{"compound": "In2GeO2N2", "space_group": "Imma", "method": "r2SCAN+rVV10", "magnetic moment [μB per atom]": 0.00}
{"compound": "Sc4O3", "space_group": "#221", "method": "r2SCAN", "magnetic moment [μB per atom]": 0.00}
{"compound": "NiAs-type beryllium telluride", "method": "r2SCAN+rVV10", "magnetic moment [μB per atom]": 0.00}
{"compound": "KBa2Ti2H3O4", "space_group": "#139", "method": "r2SCAN", "magnetic moment [μB per atom]": 0.00}
{"compound": "Pt6Sn2B", "space_group": "#225", "method": "r2SCAN", "magnetic moment [μB per atom]": 0.00}
{"compound": "C2H2B3N3", "space_group": "#160", "method": "r2SCAN+rVV10", "magnetic moment [μB per atom]": 0.00}
{"compound": "In3Sn2Mo2S4", "space_group": "#166", "method": "r2SCAN+rVV10", "magnetic moment [μB per atom]": 0.00}
{"compound": "Bi4Se2S", "space_group": "#166", "method": "optB86b-vdW", "magnetic moment [μB per atom]": 0.00}
{"compound": "BiSb3Te6", "space_group": "#11", "method": "r2SCAN+rVV10", "magnetic moment [μB per atom]": 0.00}
{"compound": "CaAgTeF", "space_group": "#129", "method": "r2SCAN", "magnetic moment [μB per atom]": 0.00}
{"compound": "Li5Sc4TiRh4TlSn5", "space_group": "I-4", "method": "r2SCAN", "magnetic moment [μB per atom]": 0.00}
{"compound": "CuAlGe2As4", "space_group": "#82", "method": "r2SCAN", "magnetic moment [μB per atom]": 0.00}